[DFT-PBEsol] Ag2ZnSiSe2Te2 (Fmm2): E_form = -0.19 eV per atom
[vdW-DF3-opt1] Rh2Sn3 (P63/mmc) (remark: doubtful: it includes the strain energy of another functional's geometry): E_form = -0.40 eV per atom
[TPSS] pyrite-type palladium diselenide (remark: doubtful: it includes the strain energy of another functional's geometry): E_form = -0.21 eV per atom
[DFT-r2SCAN] rhombohedral Cs1 F3 In1 (R-3): E_form = -2.74 eV per atom
[PET-OMAD-S (machine-learned potential)] orthorhombic Ag1 Cu5 (Amm2): E_form = 0.07 eV per atom
[DFT-PBEsol] hexagonal Bi1 N2 Sc4 Sn1 (P-6m2): E_form = -1.35 eV per atom
[vdW-DF] rhombohedral scandium sesquiselenide (R-3m) (remark: doubtful: it includes the strain energy of another functional's geometry): E_form = -1.77 eV per atom
[DFT-PBEsol] Ba2SbAs3P2 (P1): E_form = -0.61 eV per atom
[DFT (LDA)] orthorhombic tungsten triselenide (Cmcm) (remark: doubtful: it includes the strain energy of another functional's geometry): E_form = 0.04 eV per atom
[DFT-PBEsol] K2Li2SnTe4 (Fmm2): E_form = -0.77 eV per atom
[DFT-HSE06] tetragonal As1 Ca4 K4 P3 (I4mm): E_form = -0.88 eV per atom
[DFT-r2SCAN] trigonal Cd3 Mg1 S6 Zn2 (P31m): E_form = -1.00 eV per atom
[DFT-PBEsol] Rb2TeCl6 (I4/m): E_form = -1.34 eV per atom [measured: Rb2TeCl6 (Fm-3m): formation enthalpy = -1.425 eV/atom (single crystal, 298 K)]
[MS0] rhombohedral Pb1 Se2 Sr1 (R-3m) (remark: doubtful: it includes the strain energy of another functional's geometry): E_form = -1.35 eV per atom
[DFT-PBEsol] orthorhombic Al1 Ir2 Mg2 (Immm): E_form = -0.47 eV per atom
[PET-OMat-S (machine-learned potential)] monoclinic Ge1 Mn1 Se4 (P2/m), nanosheet, 1 layer (remark: doubtful: it includes the strain energy of another functional's geometry): E_form = -0.34 eV per atom